With r2SCAN meta-GGA, we obtain for the (101) LaO$_{4}$Ta surface (I4$_{1}$/a) (slab thickness = 4.9 Å) an electron affinity of 2.2 eV.
With r2SCAN meta-GGA, we obtain for a neutral missing Ta atom (11-fold site) in Ni$_{4}$P$_{4}$Ta$_{5}$ (P$\bar{1}$) (calculated in a cell of 26 atoms) a mean outward shift of the defect site's first shell of neighbours of -0.026 Å and a largest shift of a host atom of 0.103 Å.
With r2SCAN meta-GGA, we obtain for a neutral missing Sb atom (4-fold site) in Co$_{5}$Nb$_{4}$Sb$_{5}$ (I$\bar{4}$) (relative to the pure elements, supercell of 28 atoms) a defect formation energy of 5.6 eV.
With LDA (VWN), we obtain for a 2D sheet of Nb$_{3}$Te$_{2}$ (I4/mmm) (2 monolayers) a density of states within about 0.2 eV of the Fermi level of 0.498 states/eV per atom.
With HSE06 hybrid DFT, we obtain for neutral H at an interstitial site in AlCuIn$_{4}$O$_{8}$ (F$\bar{4}$3m) (calculated in a cell of 28 atoms) a net spin moment of the cell of 0.012 μB and a largest spin moment on one atom of 0.001 μB.
Calculations on a thin film exposing the (110) face of AlSiY (≈7-Å-thick layer, indices in the ordered crystal's lattice basis) with DFT (PBEsol) yield a lattice constant a of 5.741 Å, a lattice constant b of 14.43 Å, a mean distance to the nearest neighbour of 2.596 Å and a height between the outermost atoms of 5.711 Å.
Calculations on Br$_{3}$KTl$_{2}$ (Immm) with HSE06 hybrid DFT (remark: doubtful) yield a mean electron mass of 0.48 m_e.
With MACE-MPA-0 (machine-learned potential), we obtain for the (100) surface of AcOCl (P4/nmm) (4.2 Å film) a surface energy of 0.5 J/m2.
With HSE06 hybrid DFT, we obtain for the (001) NiO$_{3}$Tl surface (Pnma) (slab thickness = 5.2 Å) an ionization energy of 7.1 eV.
Calculations on Pb substituting for Al in Ca3Al2P4 (C2/c) (1 in 8) with r2SCAN+rVV10 (remark: doubtful: it includes the strain energy of another functional's geometry) yield a substitution energy of 3.1 eV.
With EAM (force field), we obtain for Ni3PdCu (Cmcm) a transverse speed of sound in a polycrystal of 2.470 km/s and an elastic Debye temperature of 359.6 K.
Calculations on Ta substituting for Cu in delafossite CuAlO2 (R-3m) (11.1% Ta) with DD-r2SCANH (remark: doubtful) yield a computed widest gap near the Fermi level of 1.473 eV.